DFT results

HSE06 at r2SCAN's lattice run on α-quartz SiO2, defect pair of Mg at the Si position and P at the Si position, charge -1, C1 symmetry, local vibrational mode: the 2nd highest of 2, mainly a stretch of O-P, in a phonon gap (remark: its lab check passed, but had no case like this) finished: harmonic frequency = 1038 cm⁻¹
DFT (PBEsol) run on (001)-oriented silicon (2×1 surface, bare apart from the active site), band of the Si-Cl stretch of Cl bonded to Si (mixed with the motion of the slab's own bonds; one mode per cell) at the reacting site before the step Cl* + H* → HCl(g) (at neighbouring atoms of two dimers in one row (Si-Cl and Sn-H)), slab model with a cell area of 2.4 nm² finished: harmonic vibrational frequency = 524 cm⁻¹